DFT results

formula; symmetry; system; theory; remark; result
gallium in place of an ruthenium atom in amorphous Ru₅₀Zr₅₀; -; site-averaged; r2SCAN; a learned potential made the glass; "Bader partial charge of gallium -0.68 e; Bader volume of Ga 18.4 Å^3; local moment on the Ga atom 0 Bohr magnetons; separation of the gallium atom from its closest neighbor 2.61 Å"
β-Si₃N₄(0001) surface with 6.0 NH₂/nm² and 6.0 NH/nm²; -; "reaction N-H* + N-Ti(NMe2)3* → (N)2Ti(NMe2)2* + HNMe2 (later ligand exchange; following N-H* + Ti(NMe2)4 → N-Ti(NMe2)3* + HNMe2; the grafted Ti is bonded to one NH of the surface), A_cell = 1.50 nm²"; r2SCAN+rVV10; -; "slab HOMO energy vs. vacuum before reaction -4.21 eV; E_LUMO of the slab vs. vacuum (before the step) -1.38 eV; outward dipole moment of the cell at the transition state relative to the unreacted surface -0.25 e Å"
gallium mononitride; -; Si-N pair (Si_Ga–Nᵢ), most stable geometry for each charge state; r2SCAN; not checked against measurements; "V_rel (q = 0) 6.9 Å^3; biaxial strain coefficient of the formation energy, (001) plane, tensile strain positive, charge state q = 0 -110 meV/%; strain derivative of the defect formation energy for uniaxial stress along [100] (tensile strain positive), charge state 0, minimum over defect orientations -69 meV/%; strain sensitivity of the defect formation energy under [100] uniaxial tensile stress, signed maximum over orientations (q = 0) 26 meV/%"
hafnium zirconate; Cmmm; Mn dopant on a Zr site; DD-RSH-CAM; "less sure for a partly filled d or f shell; a charge may not be stable; the carriers may be the host's own; this method missed its lab check"; "transition level ε(3+/2+) measured from the VBM 1.01 eV; transition level ε(3+/2+) measured down from the CBM 5.51 eV; transition level ε(2+/+) measured from the VBM 1.04 eV; transition level ε(2+/+) measured down from the CBM 5.49 eV; transition level ε(+/0) measured from the VBM 1.53 eV; transition level ε(+/0) measured down from the CBM 4.99 eV"
non-crystalline Ga-Zn oxide of metal composition Ga:Zn = 5:1; -; "O atom (neighbours Ga at 1.85 Å (which has 4 O), Ga at 1.88 Å (4 O), Ga at 1.93 Å (4 O); 2.43 Å from the defect) at an O vacancy (charge +2; the missing O was bonded to 3 Ga; nearest metals Ga at 2.0 Å, Ga at 2.1 Å, Ga at 2.7 Å, Ga at 2.7 Å and Zn at 3.2 Å), spectral broadening 1 eV, measured ZnO peak used as the energy calibration standard"; r2SCAN with a full core hole; "such values missed their lab check; a learned potential made the glass"; "O K-edge absorption onset at a cross section of 0.25 Mb 532.91 eV; O K-edge XAS centroid (528–548 eV) 538.71 eV; E_peak (O K-edge XAS, peak 1 of 2) 534.4 eV; O K-edge absorption peak energy (2nd of 2 peaks) 537.4 eV"
ruthenium at the coincidence-lattice interface of iridium (111) with the tantalum-terminated (0001) face of WC-type TaN; -; 1.02 nm² of interface per solute atom, surface cell ratio 16:13, relative rotation 13.9°, residual TaN strain 2.7% / 2.7%; RPBE; "the same calculation in r2SCAN missed its lab check; an idealized interface, with no sites tried inside the TaN; the conductor would break within itself first"; Rice-Wang change in work of separation per solute atom, solute on the Ir fracture surface (negative if embrittling) -0.13 eV
structurally distorted (100)-oriented cubic TaN with a bare surface; -; "C atom (bonded to 2 H and 2 C; 2.9 Å above the adsorbate-free surface's top heavy atom) of intact adsorbed Ru(EtCp)2, adsorbate coverage of 0.65 per nm²"; r2SCAN ΔSCF on r2SCAN+rVV10 geometries; "not checked against measurements; the thin slab distorts; the surface is metastable, as it has a lower form; a lower magnetic state wasn't used; partly dissociated, with a bond stretched by over 18%; the slab is probably too thin, so it may be 0.4 eV off; a bond of the surface opens"; "core-level C 1s binding-energy shift (relative to C bonded to 2 H and 2 C in gaseous Ru(EtCp)2, after adding the adsorbate-free surface's work function) -1.62 eV; initial-state part of the C 1s shift (relative to C bonded to 2 H and 2 C in gaseous Ru(EtCp)2, after adding the adsorbate-free surface's work function) 0.19 eV; final-state (screening) part of the C 1s shift (relative to C bonded to 2 H and 2 C in gaseous Ru(EtCp)2, after adding the adsorbate-free surface's work function) -1.81 eV"
hexagonal hafnium metal; P6₃/mmc; Rh diffusing interstitially; RPBE on r2SCAN geometries; not checked against measurements; solution energy at the highest saddle point, relative to bulk Rh 1.28 eV